Calculated properties

Crystal & Space group & Case & Functional & Remark & Result \\
\hline
RhPdIn2 & Fm-3m & - & LDA (VWN) & doubtful: it includes the strain energy of another functional's geometry & total energy with respect to the P4/mmm structure (form 1) 4.59 meV atom⁻¹ \\
Ti5NbCo6 & Immm & - & HSE06 hybrid DFT & - & D(E) averaged from about 0.4 eV below to about 0.4 eV above EF 0.468 states/eV per atom \\
tetragonal Cs2SnClBr5 & I4mm & - & HSE06 hybrid DFT & doubtful & harmonic average of the effective mass of holes over crystal directions 1.367 mₑ \\
rhombohedral Ca2Co3Cd & R-3m & parallel spin alignment & DFT-LDA & - & computed Eg 0.00 eV \\
orthorhombic Cu2HgSiS2Se2 & Fmm2 & - & DFT (PBEsol) & without LO-TO splitting & highest Γ-point phonon frequency 458 cm-1 \\
K2ZrCu2S4 & C2/m & - & PET-OMat-S (machine-learned potential) & - & G_VRH 25.92 GPa; Hill-averaged Young's modulus 65.43 GPa; Poisson's ratio (Hill) 0.262; longitudinal wave velocity of the polycrystalline aggregate 4.644 km/s; vt (polycrystal) 2.636 km/s; Debye temperature ΘD from the average sound velocity 316.2 K \\
cubic Hf6WSi & Pm-3 & - & r2SCAN meta-GGA & - & average volume per atom 19.9 Å3/atom \\
tetragonal Cs2ScI5 & P4/mmm & uniaxially strained by +0.75% along [001] & r2SCAN meta-GGA & - & average volume per atom 51.1 Å3/atom \\
Ti5WV4 & P4/mmm & at 4 GPa & MACE-MPA-0 (machine-learned potential) & - & G_VRH 20.56 GPa; Hill-averaged Young's modulus 58.69 GPa; elastic constant C11 162.3 GPa; elastic constant C12 112.0 GPa; elastic constant C13 123.2 GPa; elastic constant C33 169.2 GPa \\
orthorhombic Al4ZrGeS10 & Amm2 & -1% biaxial strain parallel to (100) & r2SCAN meta-GGA & - & average volume per atom 20.4 Å3/atom \\
Cs2KCoC6N6 & Fm-3m & - & WC & - & computed Eg^dir 4.412 eV \\
rhombohedral Sc2SiSe & R-3m & - & HSEsol+SOC & - & average volume per atom 20.0 Å3/atom \\